{"formula": "Cd4HgZnTe6", "sg": "P3m1", "xc": "TASK", "theoretical smallest direct gap [eV]": 1.125}
{"formula": "AlBiSe2", "sg": "C2/c", "xc": "r²SCAN", "average distance from the Se site to its 3 nearest neighbors [Å]": 2.541}
{"formula": "SrCa3Pt4Ga2", "sg": "C2", "xc": "HISS", "theoretical band gap [eV]": 0.0}
{"formula": "Zn3Al3Sb2AsSe3", "sg": "Cm", "xc": "r²SCAN", "directionally averaged hole effective mass (harmonic mean) [m_e]": 0.264, "energy of mixing ΔE_mix (reference states: ZnAlAsSe and ZnAlSbSe, both in space group R3m) [meV/atom]": 1.738}
{"formula": "KNaZn2P2", "sg": "P4mm", "xc": "GGA-PBEsol", "single-crystal elastic constant C33 [GPa]": 32.38, "single-crystal elastic constant C44 [GPa]": 17.05, "Poisson's ratio from the Hill-averaged bulk and shear moduli": 0.232, "longitudinal sound speed in the polycrystalline material [km/s]": 4.224, "transverse sound velocity v_t of the polycrystalline aggregate [km/s]": 2.495, "θ_D from elastic constants [K]": 300.2}
{"formula": "zircon scandium orthovanadate", "xc": "GGA-PBEsol", "lattice thermal conductivity (κ_xx + κ_yy + κ_zz)/3 at 300 K [W m-1 K-1]": 3.805, "phonon thermal conductivity perpendicular to the c-axis at 300 K [W m-1 K-1]": 3.887, "c-axis component of the lattice thermal conductivity tensor at 300 K [W m-1 K-1]": 3.641, "average κ_L at 300 K (isotopically pure) [W m-1 K-1]": 3.807}
{"formula": "AlBP2", "sg": "Cm", "xc": "GGA-PBEsol", "G_VRH [GPa]": 72.18, "Young's modulus E in the Hill approximation [GPa]": 178.4, "highest zone-center phonon frequency of the computed cell [cm-1]": 697.2, "energy of mixing ΔE_mix (reference states: BP and AlP, both in space group P63mc) [meV/atom]": 253.8, "Poisson's ratio from the Hill-averaged bulk and shear moduli": 0.236, "Vickers hardness predicted by an empirical model [GPa]": 10.90}
{"formula": "TiRhNiCu", "sg": "Pmmm", "case": "at the lattice parameters of HfRhNiCu", "xc": "OFR2", "density of states within about 0.2 eV of the Fermi energy [states/eV per atom]": 0.386, "average Fermi velocity [10⁵ m/s]": 2.351, "maximum local spin moment [μ_B]": 0.000}
{"formula": "TiNbGaAl", "sg": "Pmmm", "case": "biaxial ε_∥ = +1%, (100) plane", "xc": "PET-OMat-S (machine-learned potential)", "volume per atom [Å³/atom]": 16}
{"formula": "HPbSeCl", "sg": "C2/m", "case": "+3% (001) biaxial strain, out-of-plane dimension fixed", "xc": "r2SCAN+rVV10", "theoretical smallest direct gap [eV]": 2.123}
{"formula": "GaAl3AsP2Sb", "sg": "Cm", "xc": "HSE", "highest zone-center phonon frequency of the computed cell [cm-1]": 408.5, "energy of mixing ΔE_mix (reference states: GaAl3P3Sb and GaAl3As3Sb, both in space group R3m) [meV/atom]": 2.927}
{"formula": "BaCd2", "sg": "Fd-3m", "case": "at the lattice parameters of BaIn2", "xc": "r²SCAN", "avg. NN distance r_NN [Å]": 3.394, "average distance from the Cd site to its 6 nearest neighbors [Å]": 3.210}
{"formula": "Sb3Se2", "sg": "R-3m", "xc": "r²SCAN", "density of states within about 0.2 eV of the Fermi energy [states/eV per atom]": 0.580}
{"formula": "B7P4Sb3", "sg": "R3m", "xc": "HSE", "theoretical band gap [eV]": 0.7}
{"formula": "Hf4AsGaN2", "sg": "P-6m2", "xc": "GGA-PBEsol", "volume per atom [Å³/atom]": 15}
{"formula": "HfRuNiSi2", "sg": "I-4m2", "xc": "GAM", "volume per atom [Å³/atom]": 14}
{"formula": "Sc3Hf2ZrRu6", "sg": "Immm", "xc": "GGA-PBEsol", "density of states within about 0.4 eV of the Fermi energy [states/eV per atom]": 0.530, "G_VRH [GPa]": 87.82, "Young's modulus E in the Hill approximation [GPa]": 227.8, "highest zone-center phonon frequency of the computed cell [cm-1]": 286.4, "energy of mixing ΔE_mix (reference states: ScZrRu2 and ScHfRu2, both in space group Fm-3m) [meV/atom]": -0.154, "Poisson's ratio from the Hill-averaged bulk and shear moduli": 0.297}
{"formula": "BaCuGa", "sg": "P4/nmm", "case": "at the lattice parameters of BaPdGa", "xc": "optB88-vdW", "density of states within about 0.2 eV of the Fermi energy [states/eV per atom]": 0.926}
{"formula": "ZrGa2Al", "sg": "I-4m2", "xc": "GGA-PBEsol", "room-temperature resistivity [μΩ·cm]": 12}
{"formula": "Mo4S7Se", "sg": "Cm", "xc": "PET-MAD-S 1.6+D3(BJ) (machine-learned potential)", "lowest q = 0 optical phonon frequency ν_opt (minus sign if imaginary) [cm-1]": 30.41}
{"formula": "anatase (titanium(IV) oxide)", "expt.": "electronic permittivity = 6.25 (anatase, at 600 nm), refractive index = 2.55 (anatase, powder), size of the birefringence = 0.073 (anatase, at 589 nm, uniaxial negative)", "xc": "GGA-PBEsol", "orientationally averaged electronic relative permittivity ε_r,∞": 6.662, "orientationally averaged refractive index in the long-wavelength limit": 2.581, "birefringence Δn (n_e − n_o)": -0.112}
{"formula": "Ti2NbPd", "sg": "Fm-3m", "xc": "SevenNet-0 (machine-learned potential)", "bulk modulus B_0 [GPa]": 149}
{"formula": "MgNbCo2", "sg": "P4/mmm", "case": "at the lattice parameters of MgNbPt2", "xc": "GGA-PBEsol", "theoretical band gap [eV]": 0.0}
{"formula": "Mg3Hg3S4Te2", "sg": "P3m1", "xc": "MACE-MPA-0 (machine-learned potential)", "lowest q = 0 optical phonon frequency ν_opt (minus sign if imaginary) [cm-1]": 17.10}
{"formula": "Rb2CrF5", "sg": "P4/mmm", "case": "biaxial ε_∥ = +1.5%, (001) plane", "xc": "DFT-LDA", "maximum local spin moment [μ_B]": 2.924}
{"formula": "TlInCl3", "sg": "R3", "xc": "GGA-PBEsol", "θ_D from elastic constants [K]": 105.6}
{"formula": "NiIn2", "sg": "Fm-3m", "xc": "DFT-LDA", "heat of formation [eV/atom]": -0.2}
{"formula": "Sr2MnSeO6", "sg": "I4/m", "xc": "PET-OMat-S (machine-learned potential)", "remark": "not the ground state", "volume per atom [Å³/atom]": 13}
{"formula": "InAl4P5", "sg": "R3m", "xc": "r2SCAN+SOC", "volume per atom [Å³/atom]": 22}
{"formula": "In2AlGaSSe3", "sg": "Cm", "xc": "PET-OMat-S+D3(BJ) (machine-learned potential)", "heat of formation [eV/atom]": -0.6}
{"formula": "Y3InN", "sg": "Pm-3m", "case": "biaxial ε_∥ = +0.75%, (001) plane", "xc": "BEEF-vdW", "volume per atom [Å³/atom]": 23}
{"formula": "Rh2CuSi2", "sg": "P4/mbm", "xc": "GGA-PBEsol", "remark": "without LO-TO splitting", "ω_max(Γ) [cm-1]": 487}